Calculated properties

## tetragonal TiTaN2 in I41/amd, vacancy-mediated Si diffusion, atomically ordered alloy, impurity substituting for nitrogen and paired with a vacant nitrogen site
HSE06 on r2SCAN geometries results
remark: not checked against measurements; activation energies built on it missed their lab check
upper bound on the migration barrier for three-dimensional diffusion: 2.36 eV